Simulation summary

[r²SCAN] hexagonal tantalum nitride in #189, ε structure, shear loading along [0001] on (01-10), remaining stress components relaxed to zero (remark: past the first instability in r2SCAN): shear component of the Cauchy stress at an imposed shear strain of 21% = 31.0 GPa, shear component of the Cauchy stress at an imposed shear strain of 24.5% = 32.0 GPa, shear component of the Cauchy stress at an imposed shear strain of 28% = 31.6 GPa, shear component of the Cauchy stress at an imposed shear strain of 31.5% = 29.0 GPa